{"compound": "tetragonal CoIrW2", "space_group": "P4/mmm, No. 123", "system": "Fe_Co, 1/8 substitution", "method": "PBEsol", "density of states within about 0.4 eV of the Fermi energy [states/eV per atom]": 0.642}
{"compound": "tetragonal Pd3Sc2Mg", "space_group": "P4/mmm, No. 123", "system": "neutral Vac_Sc, supercell of 24 atoms", "method": "PBEsol", "density of states within about 0.4 eV of the Fermi energy [states/eV per atom]": 0.551}
{"compound": "LaCuO3", "space_group": "R-3c", "system": "Ra substituting for La, 25% Ra", "method": "HSE06", "density of states within about 0.4 eV of the Fermi energy [states/eV per atom]": 0.185}
{"compound": "AgAu5Cu", "space_group": "Imm2", "method": "r²SCAN", "density of states within about 0.4 eV of the Fermi energy [states/eV per atom]": 0.261}
{"compound": "cubic Mo15Nb", "space_group": "Pm-3m, No. 221", "system": "neutral Nb_Mo (site 1 of 4), supercell of 32 atoms", "method": "HSE06", "density of states within about 0.4 eV of the Fermi energy [states/eV per atom]": 0.419}
{"compound": "FeSi2", "space_group": "P4/mmm", "system": "Ta substituting for Fe, 1 in 8", "method": "r²SCAN", "density of states within about 0.4 eV of the Fermi energy [states/eV per atom]": 0.379}
{"compound": "monoclinic Cr3Sn2Se8", "space_group": "C2/m, No. 12", "method": "r2SCAN+rVV10", "density of states within about 0.4 eV of the Fermi energy [states/eV per atom]": 0.237, "spin polarization near EF [%]": 23.64, "maximum local spin moment [Bohr magnetons]": 3.380}
{"compound": "Ca8Bi5S", "space_group": "I-4", "system": "Pb substituting for Bi (site 1 of 2), 1 in 10", "method": "PBEsol", "density of states within about 0.4 eV of the Fermi energy [states/eV per atom]": 0.376}